With VASP (PBEsol), we obtain for CuGaSe2 with Be impurities at 10^15 cm⁻³, obtained under growth conditions of T = 350 °C, anion share 1 and Cu share 0.5 an acceptor binding energy of 0.0408 eV, a compensating charge density (log10 of the value in cm⁻³) of 18.52 and a solute supersaturation Δμ of -0.610 eV.
With HSE06 defect energies with PBEsol corrections, we obtain for Cu2O, doped with 10^18 cm⁻³ Li, grown at 600 °C with anion share 0 and 10^−1 bar of hydrogen, annealed at 400 °C (remark: hydrogen from H2 or its compound with the anion, whichever gives it the lower chemical potential) an acceptor binding energy of 0.145 eV.
With VASP (PBEsol with hybrid band edges), we obtain for GaN:Mg ([Mg] = 10^16 cm⁻³, growth temperature 1400 °C, anion share 0.74) an acceptor binding energy of 0.529 eV.
Calculations on lithium-doped CuI (10^15.1 cm⁻³) codoped with cadmium (10^15 cm⁻³) and grown at T = 290 °C with anion share 0.85 with HSE (33% exact exchange) with PBEsol spin-orbit and vibrational edge shifts yield an acceptor binding energy of 0.150 eV.
Calculations on GeO2:Al ([Al] = 10^18 cm⁻³, growth temperature 1000 °C, anion share 0.75) with VASP (PBEsol with hybrid band edges) yield an acceptor binding energy of 0.313 eV.
Calculations on ZnO doped to 10^18 cm⁻³ with lithium, grown at 1300 °C in 10^0 bar of hydrogen with the anion chemical potential a fraction 0.8 of the way from the anion-poor to the anion-rich limit, and subsequently annealed at 1000 °C with VASP (PBEsol with hybrid band edges) (remark: hydrogen from H2 or its compound with the anion, whichever gives it the lower chemical potential) yield an acceptor binding energy of 0.400 eV.
Calculations on a crystal of CuScO2 with magnesium doping of 10^18 per cm³, thermally annealed at 510 °C following 510 °C growth at anion share 0.53 and copper share 1 under hydrogen at 10^−1.5 bar with VASP (PBEsol) (remark: hydrogen from H2 or its compound with the anion, whichever gives it the lower chemical potential) yield an acceptor binding energy of 0.256 eV.
Calculations on GaAs doped to 10^18.2 cm⁻³ with beryllium, grown at 550 °C in 10^−1 bar of hydrogen with the anion chemical potential a fraction 0.55 of the way from the anion-poor to the anion-rich limit, and subsequently annealed at 400 °C with HSE (33% exact exchange) with PBEsol spin-orbit shift yield an acceptor binding energy of 0.0205 eV.